monoclinic AsGa$_6$N$_5$ [No. 8], neutral gallium vacancy (V$_{\mathrm{Ga}}$) (site 2 of 6), calculated in a cell of 24 atoms
functional: DFT-r2SCAN
remark: doubtful: a label or description may not fit the structure that was computed
density of states within about 0.4 eV of the Fermi level: 0.192 states/eV per atom

Mo$_3$NbS$_8$, atomically thin sheet
functional: DFT-HSE06
density of states within about 0.4 eV of the Fermi level: 0.198 states/eV per atom